compound; case; functional; surface energy [J/m²]
C40 VSi2(11-20) surface; 7.5 Å slab; PBEsol; 2.50